[PW91] tetragonal CoAgZn2 (space group P4/mmm), biaxially strained by +1% in the (001) plane (remark: doubtful): DOS within ~0.2 eV of E_F = 0.481 states/eV per atom
[PBE+D3(BJ)] CuGaTe2 (space group P4/mmm): DOS within ~0.2 eV of E_F = 0.455 states/eV per atom, mean Fermi speed = 7.831 10⁵ m/s
[PW91] rhombohedral La2NP (space group R-3m), biaxially strained by -0.5% in the (0001) plane (remark: doubtful): DOS within ~0.2 eV of E_F = 0.132 states/eV per atom
[WC] rock-salt zirconium(III) nitride (space group Fm-3m), (001) biaxial strain, ε_∥ = +2.4%, ε_⊥ = 0: DOS within ~0.2 eV of E_F = 0.355 states/eV per atom, mean Fermi speed = 9.607 10⁵ m/s
[r2SCAN] CsCl-type rhodium aluminide: DOS within ~0.2 eV of E_F = 0.254 states/eV per atom, mean Fermi speed = 5.996 10⁵ m/s
[rSCAN] trigonal Cr2NbMoN4 (space group P3m1), biaxially strained by +1.5% in the (0001) plane: DOS within ~0.2 eV of E_F = 0.527 states/eV per atom, E(ε) − E(0) = 8.528 meV atom⁻¹, average of the two in-plane principal stresses (tension taken as positive) = 9.826 GPa
[revPBE] tetragonal Sr2AgCrO4 (space group P4/mmm) (remark: not the ground state): DOS within ~0.2 eV of E_F = 0.239 states/eV per atom, spin polarization P close to the Fermi level = 77.03 %, maximum atom-resolved spin moment = 2.817 μB
[PBE] trigonal Pd3CoSe2Te2 (space group P3m1): DOS within ~0.2 eV of E_F = 0.728 states/eV per atom
[PW91+U] cubic BaMoO3, at a pressure of 15 GPa: DOS within ~0.2 eV of E_F = 0.357 states/eV per atom
[PBE] monoclinic TiMoH (space group Cm), uniaxially strained by -3% along [001]: DOS within ~0.2 eV of E_F = 0.709 states/eV per atom, mean Fermi speed = 3.595 10⁵ m/s
[AM05] SrRuNO2 (space group P4/mmm): DOS within ~0.2 eV of E_F = 0.729 states/eV per atom, maximum atom-resolved spin moment = 0.001 μB
[r2SCAN] rhombohedral AuSbO2 (space group R-3m), at a pressure of 10 GPa (remark: doubtful): DOS within ~0.2 eV of E_F = 0.051 states/eV per atom